Simulation summary

| crystal | case | functional | remark | result |
|---|---|---|---|---|
| isolated neutral Nb–Mo diatomic system | spin treatment: unrestricted, state: lowest found | scalar-relativistic r2SCAN | spin-contaminated, so the true ground state's may differ | net number of unpaired spins (0.4 Å apart) 1; net number of unpaired spins (0.45 Å apart) 1; net number of unpaired spins (2 Å apart) 1 |
| an isolated pair of neutral Li and W atoms | lowest electronic state found, spin-unrestricted | scalar-relativistic r2SCAN | - | net number of unpaired spins (0.4 Å apart) 1; net number of unpaired spins (0.45 Å apart) 1; net number of unpaired spins (0.5 Å apart) 1; net number of unpaired spins (0.6 Å apart) 1; net number of unpaired spins (0.7 Å apart) 1; net number of unpaired spins (0.8 Å apart) 1 |
| isolated neutral Br–Sb diatomic system | spin treatment: unrestricted, state: lowest found | scalar-relativistic LDA | unlike r2SCAN's | net number of unpaired spins (0.6 Å apart) 2 |
| an isolated pair of neutral N and Te atoms | lowest electronic state found, spin-unrestricted | scalar-relativistic r2SCAN | - | net number of unpaired spins (0.15 Å apart) 1; net number of unpaired spins (0.2 Å apart) 1; net number of unpaired spins (0.25 Å apart) 1; net number of unpaired spins (0.3 Å apart) 1; net number of unpaired spins (0.35 Å apart) 1; net number of unpaired spins (0.4 Å apart) 3 |
| isolated neutral Mg–P diatomic system | spin treatment: unrestricted, state: lowest found | scalar-relativistic r2SCAN | - | net number of unpaired spins (1.8 Å apart) 1; net number of unpaired spins (2 Å apart) 1; net number of unpaired spins (2.2 Å apart) 1 |
| an isolated pair of neutral Ar and Cs atoms | lowest electronic state found, spin-unrestricted | scalar-relativistic Hartree-Fock | unlike r2SCAN's | net number of unpaired spins (0.25 Å apart) 3 |
| isolated neutral Hf–Pt diatomic system | spin treatment: unrestricted, state: lowest found | scalar-relativistic r2SCAN | - | net number of unpaired spins (1.1 Å apart) 2; net number of unpaired spins (1.2 Å apart) 2; net number of unpaired spins (1.3 Å apart) 2; net number of unpaired spins (1.4 Å apart) 2 |
| isolated neutral As–Ru diatomic system | spin treatment: unrestricted, state: lowest found | scalar-relativistic r2SCAN | - | net number of unpaired spins (1.4 Å apart) 1; net number of unpaired spins (1.5 Å apart) 1; net number of unpaired spins (1.6 Å apart) 1; net number of unpaired spins (1.8 Å apart) 1; net number of unpaired spins (2 Å apart) 3 |
| an isolated pair of neutral Tl and Pb atoms | lowest electronic state found, spin-unrestricted | scalar-relativistic r2SCAN | - | net number of unpaired spins (1.6 Å apart) 1; net number of unpaired spins (1.8 Å apart) 1; net number of unpaired spins (2 Å apart) 1; net number of unpaired spins (2.2 Å apart) 3; net number of unpaired spins (2.4 Å apart) 3; net number of unpaired spins (2.6 Å apart) 3 |
| isolated neutral K–Sr diatomic system | spin treatment: unrestricted, state: lowest found | scalar-relativistic LDA | unlike r2SCAN's | net number of unpaired spins (1 Å apart) 1 |
| isolated neutral B–Lu diatomic system | spin treatment: unrestricted, state: lowest found | scalar-relativistic CCSD(T) | unlike r2SCAN's | net number of unpaired spins (0.2 Å apart) 2 |
| isolated neutral Li–K diatomic system | spin treatment: unrestricted, state: lowest found | scalar-relativistic r2SCAN | - | net number of unpaired spins (0.05 Å apart) 4; net number of unpaired spins (0.07 Å apart) 4; net number of unpaired spins (0.1 Å apart) 4; net number of unpaired spins (0.125 Å apart) 4; net number of unpaired spins (0.15 Å apart) 2; net number of unpaired spins (0.2 Å apart) 2 |
| isolated neutral B–Cr diatomic system | spin treatment: unrestricted, state: lowest found | scalar-relativistic CCSD(T) | unlike r2SCAN's | net number of unpaired spins (1.6 Å apart) 3 |
| isolated neutral P–Ti diatomic system | spin treatment: unrestricted, state: lowest found | scalar-relativistic r2SCAN | - | net number of unpaired spins (0.15 Å apart) 1; net number of unpaired spins (0.2 Å apart) 1; net number of unpaired spins (0.25 Å apart) 1; net number of unpaired spins (0.3 Å apart) 3; net number of unpaired spins (0.35 Å apart) 3; net number of unpaired spins (0.4 Å apart) 1 |
| isolated neutral Na–Cl diatomic system | spin treatment: unrestricted, state: lowest found | scalar-relativistic r2SCAN | - | net number of unpaired spins (0.8 Å apart) 0.00; net number of unpaired spins (0.9 Å apart) 0.00; net number of unpaired spins (1 Å apart) 0.00; net number of unpaired spins (1.1 Å apart) 0.00; net number of unpaired spins (1.2 Å apart) 0.00; net number of unpaired spins (1.3 Å apart) 0.00 |
| isolated neutral Mg–As diatomic system | spin treatment: unrestricted, state: lowest found | scalar-relativistic r2SCAN | - | net number of unpaired spins (0.5 Å apart) 1; net number of unpaired spins (0.6 Å apart) 1; net number of unpaired spins (0.7 Å apart) 1; net number of unpaired spins (0.8 Å apart) 1; net number of unpaired spins (0.9 Å apart) 1; net number of unpaired spins (1 Å apart) 1 |